bare wurtzite ZnO(10-10), ordered monolayer of the carboxylic acid C13H10O2 (R-COOH → RCOO* + H*, R = biphenyl-4-yl, H* on a surface anion) / r²SCAN+rVV10 on rev-vdW-DF2 geometries (remark: this kind of calculation missed its lab check) / packing density with the lowest energy per molecule (out of 2.39, 2.98 and 3.98): 2.98 molecules/nm²
clean alpha-Al₂O₃ (0001), ordered monolayer of the carboxylic acid C12H25NO2 (R-COOH → RCOO* + H*, R = 11-aminoundecyl, H* on a surface anion) / rev-vdW-DF2 (remark: this kind of calculation missed its lab check) / packing density with the lowest energy per molecule (out of 2.56, 3.41 and 5.11): 3.41 molecules/nm²